Simulation summary

CuAuAl [I4mm] / DFT-r2SCAN / formation enthalpy -0.3 eV per atom
calcium diazenide [I4/mmm] / DFT-r2SCAN / bulk/shear modulus ratio 2.62 / compressional wave velocity 6.70 km s⁻¹ / transverse wave speed cT 3.37 km s⁻¹ / average sound speed v_avg 3.78 km s⁻¹ / T_Debye 480 K / minimum phonon thermal conductivity 1.4 W/(m·K)
LaSn₄ [Imma] / DFT-r2SCAN / elastic tensor component C11 85.9 GPa / elastic tensor component C12 39.1 GPa / elastic tensor component C13 55.8 GPa / elastic tensor component C22 94.2 GPa / elastic tensor component C23 32.9 GPa / elastic tensor component C33 66.6 GPa
C₁₅H₁₀N₂OS [P1̄] / r2SCAN+rVV10 / formation energy relative to the convex hull 271 meV per atom / cohesive energy (E_coh) 5.31 eV per atom / mass per unit volume 1.50 g/cc